compound & case & functional & remark & total spin moment in charge state -1 [μ_B] \\
\hline
N-vacancy–2H complex near the interface of a Si$_3$N$_4$ overlayer on Si(001) & z = 0.3 Å into amorphous Si$_3$N$_4$, with z = 0 at interface 1 & HSE06 & one site in one model & 0.00 \\